* gas-phase dissociative ionization e⁻ + GaH2(NEt2) → GaH2 + NEt2⁺ (rearranged) + 2 e⁻: r2SCAN-D4//ωB97X-D3(BJ) (remark: not checked against measurements) 0 K thermochemical threshold energy 8.42 eV
* dissociative ionization of gaseous Fe(CO)4(PH3) by electron impact to give Fe(CO)4 + PH3⁺ + 2 e⁻: r2SCAN-D4//ωB97X-D3(BJ) (remark: not checked against measurements; the double hybrid and the other functionals disagree; a ground state's spin is unsure) 0 K thermochemical threshold energy 11.21 eV
* dissociative electron attachment to gas-phase TeOCl2 yielding Cl⁻ and TeOCl: r2SCAN-D4//ωB97X-D3(BJ) (remark: not checked against measurements) 0 K thermochemical threshold energy -0.91 eV
* the gas-phase dissociative ionization e⁻ + W(PF3)3 → W(PF3)2⁺ + PF3 + 2 e⁻: B2GP-PLYP-D3(BJ)//ωB97X-D3(BJ) (remark: not checked against measurements; a ground state's spin is unsure) 0 K thermochemical threshold energy 10.43 eV